We ran ωB97X-D3(BJ) on gaseous AlMe(tBu)⁺ (singlet, cation of: (tert-butyl)(methyl)aluminium) and found that its Hirshfeld charge on Al is 0.89 e, its Hirshfeld charge on the CH₃ ligand is 0.00 e and its Hirshfeld charge on the tert-butyl group is 0.12 e. When gaseous Al(OiPr)3⁻ (doublet, anion of: triisopropoxoaluminium) is calculated with ωB97X-D3(BJ), the Hirshfeld charge on Al is 0.24 e, the least positive Hirshfeld charge on one isopropoxo ligand is -0.42 e, the most positive Hirshfeld charge on one isopropoxo ligand is -0.41 e, the Hirshfeld Nα − Nβ for the Al atom is 0.76, the lowest Hirshfeld spin population on one isopropoxo ligand is 0.07 and the highest Hirshfeld spin population on one isopropoxo ligand is 0.11. When gaseous AlCl2(NC4H8)⁻ (doublet, anion of: dichloro(pyrrolidino)aluminium) is calculated with ωB97X-D3(BJ), the Hirshfeld charge on Al is 0.13 e, the partial charge per Cl atom (Hirshfeld) is -0.36 e, the Hirshfeld charge on the pyrrolidino ligand is -0.40 e, the Hirshfeld Nα − Nβ for the Al atom is 0.75, the Hirshfeld spin population on each Cl atom is 0.08 and the Hirshfeld spin population on the pyrrolidino ligand is 0.10. We ran ωB97X-D3(BJ) on gaseous AlCl2(NMe3)⁻ (singlet, anion of: dichloro(trimethylamine)aluminium) and found that its Hirshfeld charge on Al is -0.13 e, its partial charge per Cl atom (Hirshfeld) is -0.41 e and its Hirshfeld charge on the trimethylamine ligand is -0.05 e. We ran ωB97X-D3(BJ) on gaseous AlH2(SiMe3) (name: dihydrido(trimethylsilyl)aluminium) and found that its Hirshfeld charge on Al is 0.39 e, its Hirshfeld charge of each terminal hydrogen attached directly to the central aluminum is -0.17 e and its Hirshfeld charge on the trimethylsilyl ligand is -0.05 e. When gaseous AlF3(CO)⁻ (doublet, anion of: carbonyltrifluoroaluminium) is calculated with ωB97X-D3(BJ), the Hirshfeld charge on Al is 0.51 e, the partial charge per F atom (Hirshfeld) is -0.37 e, the total Hirshfeld charge of the carbon monoxide ligand is -0.40 e, the Hirshfeld Nα − Nβ for the Al atom is 0.13, the Hirshfeld spin population on each F atom is 0.00 and the Hirshfeld ρs(CO ligand) is 0.84. We ran ωB97X-D3(BJ) on gaseous AlMe2F⁻ (doublet, anion of: fluorodimethylaluminium) (remark: the ion is at best metastable) and found that its Hirshfeld charge on Al is 0.09 e, its q_Hirshfeld per Me ligand is -0.35 e, its Hirshfeld charge on F is -0.39 e, its Hirshfeld Nα − Nβ for the Al atom is 0.77, its Hirshfeld ρs per Me ligand is 0.1 and its Hirshfeld Nα − Nβ for the F atom is 0.04. When gaseous AlCl(NMe2)⁻ (singlet, anion of: chloro(dimethylamido)aluminium) is calculated with ωB97X-D3(BJ), the Hirshfeld charge on Al is -0.13 e, the Hirshfeld charge on Cl is -0.42 e and the Hirshfeld partial charge of the N(CH3)2 ligand is -0.45 e. When gaseous AlMe2(OH)⁻ (doublet, anion of: hydroxodimethylaluminium) is calculated with ωB97X-D3(BJ) (remark: the ion is at best metastable), the Hirshfeld charge on Al is 0.07 e, the q_Hirshfeld per Me ligand is -0.34 e, the Hirshfeld (stockholder) charge of coordinated OH is -0.36 e, the Hirshfeld Nα − Nβ for the Al atom is 0.75, the Hirshfeld ρs per Me ligand is 0.08 and the OH ligand Hirshfeld spin population is 0.07.